First-principles data

a-InGaZnO4 (cooling rate 270 K/ps), In atom (with a share of the trapped electrons; neighbours O at 2.05, 2.12, 2.17 and 2.18 Å; nearest metal In at 3.05 Å; 4.28 Å from the defect) at interstitial H (charge -1; as a hydroxyl; nearest metals Zn at 2.3 Å, In at 2.5 Å, In at 2.6 Å, In at 2.7 Å and In at 2.9 Å) / r²SCAN (remark: a learned potential made the glass; metals trap two of the electrons, and in HSE06 such forms are almost never as stable as charge +1) / gain of s electrons in the atom's sphere (relative to the same atom without the defect) 0.06
Ga-Zn-O in the amorphous phase (Ga:Zn at. ratio 1:2), Zn atom (with a share of the trapped electrons; neighbours O at 1.97, 2.02 and 2.18 Å; nearest metal Zn at 2.45 Å; 1.6 Å from the defect) at an O vacancy holding one H (charge -1; as H on metal; the missing O was bonded to 1 Ga and 3 Zn; nearest metals Zn at 1.5 Å, Zn at 1.6 Å, Zn at 1.8 Å, Zn at 2.0 Å and Zn at 3.3 Å) / r²SCAN (remark: a learned potential made the glass; metals trap two of the electrons, and in HSE06 such forms are almost never as stable as charge +1) / gain of s electrons in the atom's sphere (relative to the same atom without the defect) 0.11
Ga-Zn-O in the amorphous phase (Ga:Zn at. ratio 1:1), Zn atom (with a share of the trapped electrons; neighbours O at 1.93, 2.08 and 2.14 Å; nearest metal Ga at 2.41 Å; 3.67 Å from the defect) at interstitial H (charge -1; as a hydroxyl; nearest metals Ga at 2.4 Å, Zn at 2.4 Å, Ga at 2.7 Å, Ga at 2.8 Å and Ga at 2.8 Å) / r²SCAN (remark: a learned potential made the glass; metals trap two of the electrons, and in HSE06 such forms are almost never as stable as charge +1; includes a lasting rearrangement of the glass) / gain of s electrons in the atom's sphere (relative to the same atom without the defect) 0.09
amorphous In-Ga-Zn oxide (In:Ga:Zn = 1:3:2), Ga atom (with a share of the trapped electrons; neighbours O at 1.85, 1.89 and 1.99 Å; nearest metal Ga at 2.53 Å; 1.61 Å from the defect) at an O vacancy (charge 0; the missing O was bonded to 3 Ga; nearest metals Ga at 1.4 Å, Ga at 1.6 Å, Ga at 3.3 Å, Zn at 3.3 Å and Zn at 3.3 Å) / r²SCAN (remark: a learned potential made the glass) / gain of s electrons in the atom's sphere (relative to the same atom without the defect) 0.07
amorphous In-Ga-Zn oxide (In:Ga:Zn = 2:1:2), Zn atom (with a share of the trapped electrons; neighbours O at 1.99, 2.06 and 2.14 Å; nearest metal Zn at 2.50 Å; 1.78 Å from the defect) at an O vacancy (charge 0; the missing O was bonded to 1 In, 1 Ga and 2 Zn; nearest metals Zn at 1.6 Å, Ga at 1.8 Å, Zn at 1.8 Å, In at 2.9 Å and Zn at 3.4 Å) / r²SCAN (remark: a learned potential made the glass) / gain of s electrons in the atom's sphere (relative to the same atom without the defect) 0.07
In-Ga-O in the amorphous phase (In:Ga at. ratio 1:1), Ga atom (with a share of the trapped electrons; neighbours O at 1.86, 1.88, 1.98 and 2.05 Å; nearest metal In at 2.70 Å; 3.07 Å from the defect) at an O vacancy holding one H (charge -1; as H on metal; the missing O was bonded to 4 In; nearest metals In at 2.1 Å, In at 2.3 Å, In at 2.3 Å, In at 2.6 Å and Ga at 3.1 Å) / r²SCAN (remark: a learned potential made the glass; it may ionize in a larger cell; metals trap two of the electrons, and in HSE06 such forms are almost never as stable as charge +1) / gain of s electrons in the atom's sphere (relative to the same atom without the defect) 0.06
amorphous phase of In-Ga-Zn-O with 10:1:1 cation stoichiometry, In atom (with a share of the trapped electrons; neighbours O at 2.12, 2.14, 2.15, 2.21 and 2.25 Å; nearest metal Zn at 3.18 Å; 2.26 Å from the defect) at an O vacancy (charge 0; the missing O was bonded to 4 In; nearest metals In at 1.7 Å, In at 2.3 Å, In at 2.6 Å, In at 2.7 Å and Ga at 3.4 Å) / r²SCAN (remark: a learned potential made the glass; it may ionize in a larger cell) / gain of s electrons in the atom's sphere (relative to the same atom without the defect) 0.05
Ga-Zn-O in the amorphous phase (Ga:Zn at. ratio 2:1), Ga atom (with a share of the trapped electrons; neighbours O at 1.89, 1.98 and 2.07 Å; nearest metal Ga at 2.64 Å; 1.42 Å from the defect) at an O vacancy (charge 0; the missing O was bonded to 3 Ga; nearest metals Ga at 1.4 Å, Ga at 1.6 Å, Ga at 2.3 Å, Zn at 3.2 Å and Ga at 3.3 Å) / r²SCAN (remark: a learned potential made the glass) / gain of s electrons in the atom's sphere (relative to the same atom without the defect) 0.16
amorphous phase of In-Ga-Zn-O with 1:4:1 cation stoichiometry, In atom (with a share of the trapped electrons; neighbours O at 2.18, 2.19, 2.23 and 2.34 Å; nearest metal Ga at 2.60 Å; 2.74 Å from the defect) at interstitial H (charge -1; as a hydroxyl; nearest metals Ga at 2.4 Å, Ga at 2.4 Å, Ga at 2.5 Å, In at 2.7 Å and In at 2.9 Å) / r²SCAN (remark: a learned potential made the glass; metals trap two of the electrons, and in HSE06 such forms are almost never as stable as charge +1; includes a lasting rearrangement of the glass) / gain of s electrons in the atom's sphere (relative to the same atom without the defect) 0.14
amorphous phase of In-Ga-Zn-O with 2:1:1 cation stoichiometry, In atom (with a share of the trapped electrons; neighbours O at 2.11, 2.18, 2.26 and 2.40 Å; nearest metal In at 3.18 Å; 1.63 Å from the defect) at an O vacancy (charge 0; the missing O was bonded to 2 In and 1 Ga; nearest metals In at 1.6 Å, In at 1.8 Å, In at 2.7 Å, Ga at 2.8 Å and Ga at 3.4 Å) / r²SCAN (remark: a learned potential made the glass) / gain of s electrons in the atom's sphere (relative to the same atom without the defect) 0.09
amorphous In-Ga-Zn oxide (In:Ga:Zn = 1:2:1), In atom (with a share of the trapped electrons; neighbours O at 2.23, 2.24 and 2.33 Å; nearest metal Zn at 3.00 Å; 2.3 Å from the defect) at an O vacancy holding one H (charge -1; as H on metal; the missing O was bonded to 3 In and 1 Ga; nearest metals Ga at 2.3 Å, In at 2.3 Å, In at 2.4 Å, In at 2.5 Å and Zn at 3.1 Å) / r²SCAN (remark: a learned potential made the glass; it may ionize in a larger cell; metals trap two of the electrons, and in HSE06 such forms are almost never as stable as charge +1; includes a lasting rearrangement of the glass) / gain of s electrons in the atom's sphere (relative to the same atom without the defect) 0.35
In-Ga-O in the amorphous phase (In:Ga at. ratio 1:5), Ga atom (with a share of the trapped electrons; neighbours O at 1.89, 1.91 and 2.02 Å; nearest metal Ga at 2.43 Å; 3.52 Å from the defect) at interstitial H (charge -1; as a hydroxyl; nearest metals Ga at 2.5 Å, In at 2.6 Å, Ga at 2.7 Å, Ga at 3.0 Å and Ga at 3.1 Å) / r²SCAN (remark: a learned potential made the glass; metals trap two of the electrons, and in HSE06 such forms are almost never as stable as charge +1) / gain of s electrons in the atom's sphere (relative to the same atom without the defect) 0.15
amorphous phase of In-Ga-Zn-O with 1:3:6 cation stoichiometry, Zn atom (with a share of the trapped electrons; neighbours O at 1.93, 2.05 and 2.06 Å; nearest metal Zn at 2.50 Å; 3.02 Å from the defect) at interstitial H (charge -1; as a hydroxyl; nearest metals Ga at 2.3 Å, Zn at 2.4 Å, Zn at 2.5 Å, Zn at 2.6 Å and Zn at 2.6 Å) / r²SCAN (remark: a learned potential made the glass; metals trap two of the electrons, and in HSE06 such forms are almost never as stable as charge +1; includes a lasting rearrangement of the glass) / gain of s electrons in the atom's sphere (relative to the same atom without the defect) 0.05
amorphous phase of In-Ga-Zn-O with 2:3:1 cation stoichiometry, In atom (with a share of the trapped electrons; neighbours O at 2.12, 2.17, 2.33, 2.38 and 2.53 Å; nearest metal Zn at 2.70 Å; 2.52 Å from the defect) at interstitial H (charge -1; as a hydroxyl; nearest metals Ga at 2.3 Å, Ga at 2.4 Å, Ga at 2.5 Å, In at 2.5 Å and In at 2.8 Å) / r²SCAN (remark: a learned potential made the glass; it may ionize in a larger cell; metals trap two of the electrons, and in HSE06 such forms are almost never as stable as charge +1) / gain of s electrons in the atom's sphere (relative to the same atom without the defect) 0.14
amorphous phase of In-Ga-Zn-O with 1:1:2 cation stoichiometry, In atom (with a share of the trapped electrons; neighbours O at 2.16, 2.19, 2.30, 2.56 and 2.57 Å; nearest metal Zn at 2.77 Å; 2.01 Å from the defect) at an O vacancy (charge 0; the missing O was bonded to 2 In and 2 Zn; nearest metals Zn at 1.7 Å, In at 2.0 Å, In at 2.1 Å, Zn at 2.4 Å and In at 3.2 Å) / r²SCAN (remark: a learned potential made the glass) / gain of s electrons in the atom's sphere (relative to the same atom without the defect) 0.12
amorphous phase of In-Ga-Zn-O with 3:2:1 cation stoichiometry, In atom (with a share of the trapped electrons; neighbours O at 2.22, 2.24, 2.26, 2.27, 2.30 and 2.58 Å; nearest metal In at 2.89 Å; 4.71 Å from the defect) at interstitial H (charge -1; as a hydroxyl; nearest metals Zn at 2.3 Å, In at 2.5 Å, Ga at 2.6 Å, In at 2.8 Å and In at 3.4 Å) / r²SCAN (remark: a learned potential made the glass; it may ionize in a larger cell; metals trap two of the electrons, and in HSE06 such forms are almost never as stable as charge +1) / gain of s electrons in the atom's sphere (relative to the same atom without the defect) 0.06
amorphous phase of In-Ga-Zn-O with 3:1:2 cation stoichiometry, In atom (with a share of the trapped electrons; neighbours O at 2.08, 2.11, 2.24 and 2.27 Å; nearest metal In at 2.81 Å; 5.21 Å from the defect) at interstitial H (charge -1; as a hydroxyl; nearest metals In at 2.6 Å, In at 2.6 Å, Ga at 2.7 Å, Zn at 2.8 Å and In at 3.1 Å) / r²SCAN (remark: a learned potential made the glass; it may ionize in a larger cell; metals trap two of the electrons, and in HSE06 such forms are almost never as stable as charge +1) / gain of s electrons in the atom's sphere (relative to the same atom without the defect) 0.08
amorphous phase of In-Ga-Zn-O with 4:2:3 cation stoichiometry, Zn atom (with a share of the trapped electrons; neighbours O at 1.96, 1.96 and 2.05 Å; nearest metal In at 2.74 Å; 2.91 Å from the defect) at interstitial H (charge -1; as a hydroxyl; nearest metals Zn at 2.3 Å, Ga at 2.5 Å, Zn at 2.6 Å, In at 2.8 Å and Zn at 2.9 Å) / r²SCAN (remark: a learned potential made the glass; it may ionize in a larger cell; metals trap two of the electrons, and in HSE06 such forms are almost never as stable as charge +1; includes a lasting rearrangement of the glass) / gain of s electrons in the atom's sphere (relative to the same atom without the defect) 0.06
amorphous Ga2O3, Ga atom (with a share of the trapped electrons; neighbours O at 1.87 and 1.94 Å; nearest metal Ga at 2.49 Å; 3.2 Å from the defect) at interstitial H (charge -1; as a hydroxyl; nearest metals Ga at 2.4 Å, Ga at 2.4 Å, Ga at 2.8 Å, Ga at 3.2 Å and Ga at 3.4 Å) / r²SCAN (remark: a learned potential made the glass; metals trap two of the electrons, and in HSE06 such forms are almost never as stable as charge +1; includes a lasting rearrangement of the glass) / gain of s electrons in the atom's sphere (relative to the same atom without the defect) 0.26
In-Ga-O in the amorphous phase (In:Ga at. ratio 1:2), In atom (with a share of the trapped electrons; neighbours O at 2.06, 2.18, 2.21 and 2.35 Å; nearest metal In at 2.77 Å; 3.78 Å from the defect) at interstitial H (charge -1; as a hydroxyl; nearest metals Ga at 2.3 Å, Ga at 2.5 Å, In at 2.7 Å, Ga at 2.9 Å and In at 3.1 Å) / r²SCAN (remark: a learned potential made the glass; metals trap two of the electrons, and in HSE06 such forms are almost never as stable as charge +1) / gain of s electrons in the atom's sphere (relative to the same atom without the defect) 0.11
In-Zn-O in the amorphous phase (In:Zn at. ratio 1:5), Zn atom (with a share of the trapped electrons; neighbours O at 1.97, 1.99 and 2.00 Å; nearest metal Zn at 2.61 Å; 2.11 Å from the defect) at an O vacancy (charge 0; the missing O was bonded to 4 Zn; nearest metals Zn at 1.4 Å, Zn at 1.7 Å, Zn at 2.1 Å, Zn at 2.5 Å and Zn at 3.6 Å) / r²SCAN (remark: a learned potential made the glass) / gain of s electrons in the atom's sphere (relative to the same atom without the defect) 0.06
In-Ga-O in the amorphous phase (In:Ga at. ratio 3:1), In atom (with a share of the trapped electrons; neighbours O at 2.14, 2.17, 2.19 and 2.22 Å; nearest metal In at 2.71 Å; 3.7 Å from the defect) at an O vacancy holding one H (charge -1; as H on metal; the missing O was bonded to 2 In and 2 Ga; nearest metals Ga at 2.0 Å, In at 2.2 Å, In at 2.4 Å, Ga at 2.5 Å and Ga at 3.3 Å) / r²SCAN (remark: a learned potential made the glass; it may ionize in a larger cell; metals trap two of the electrons, and in HSE06 such forms are almost never as stable as charge +1; includes a lasting rearrangement of the glass) / gain of s electrons in the atom's sphere (relative to the same atom without the defect) 0.10
amorphous phase of In-Ga-Zn-O with 3:1:1 cation stoichiometry, In atom (with a share of the trapped electrons; neighbours O at 2.06, 2.07, 2.18 and 2.18 Å; nearest metal In at 2.72 Å; 2.48 Å from the defect) at interstitial H (charge -1; as a hydroxyl; nearest metals Ga at 2.3 Å, In at 2.5 Å, In at 2.5 Å, In at 2.8 Å and Ga at 2.9 Å) / r²SCAN (remark: a learned potential made the glass; it may ionize in a larger cell; metals trap two of the electrons, and in HSE06 such forms are almost never as stable as charge +1; includes a lasting rearrangement of the glass) / gain of s electrons in the atom's sphere (relative to the same atom without the defect) 0.06
amorphous phase of In-Ga-Zn-O with 4:1:1 cation stoichiometry, Ga atom (with a share of the trapped electrons; neighbours O at 1.91, 1.91 and 1.92 Å; nearest metal Zn at 2.44 Å; 2.84 Å from the defect) at interstitial H (charge -1; as a hydroxyl; nearest metals Zn at 2.3 Å, Ga at 2.5 Å, In at 2.5 Å, Zn at 2.7 Å and Ga at 2.8 Å) / r²SCAN (remark: a learned potential made the glass; it may ionize in a larger cell; metals trap two of the electrons, and in HSE06 such forms are almost never as stable as charge +1) / gain of s electrons in the atom's sphere (relative to the same atom without the defect) 0.14